Computed values

Task: estimate the r²SCAN+rVV10 result for the etch step H(g) → H (on the site's neighbour Si), with none of the surface's bonds parted (the first reaction of H• near the Si-Si back bond of (*O)(*Si)(*SiH)SiH; O inserted in one of its back bonds) on Si(100)(2×1) with two H atoms per dimer (one on each Si) (1.18 nm² surface cell) (remark: this method missed its lab check on barriers; another bond may react more easily; no saddle was found; semilocal DFT tends to lower or remove radicals' barriers).
Answer: ΔE‡ relative to the initial state of the path 0.00 eV

Q: What does HSE06-D3(BJ)//r²SCAN+rVV10 with a CCSD(T) cluster correction give for the etch step (*O)Si(OH)3 + H2O(g) → *OH + Si(OH)4(g) (H2O breaking the last Si-O back bond, with a neighbouring group of the surface as the proton's relay; once the site has reacted with 1 H2O) on α-quartz SiO2(0001) with 9.7 geminal silanols per nm² (1.44 nm² cell) (remark: r2SCAN+rVV10 missed its lab check on barriers; a higher saddle may lie on the way)?
A: The intrinsic activation barrier (referenced to the adsorbed reactants) is 1.93 eV, the energy of the transition state with respect to the infinitely separated reactants is 1.35 eV and the transition-state energy relative to the adsorbed products is 1.50 eV.

Task: estimate the rev-vdW-DF2//r²SCAN+rVV10 result for the etch step (*N)2(*NH)GeF + HF(g) + H2O(g) → (*N)2GeF2···*NH2 + H2O(g) (HF adding across the Ge-N back bond (to *NH), with H2O as the proton's relay; Ge in place of the reacting Si atom) on β-Si₃N₄(0001) with NH₂ and NH coverages of 6.0 and 6.0 nm⁻² (1.50 nm² surface cell) (remark: r2SCAN+rVV10 missed its lab check on barriers).
Answer: intrinsic activation barrier (referenced to the adsorbed reactants) 1.04 eV, energy of the transition state with respect to the infinitely separated reactants -0.11 eV, transition-state energy relative to the adsorbed products 0.56 eV and overall energy barrier (largest increase from any state to a subsequent one, including desorption) 1.09 eV